DFT results

aluminum solute at the Σ11[1-10](113) symmetrical tilt grain boundary in face-centered cubic iridium, one solute per 0.86 nm² of boundary area by r²SCAN (remark: not checked against measurements) => free-surface segregation energy from a substitutional site in bulk Ir (negative if bound) (solute left where the cleavage finds it) -0.47 eV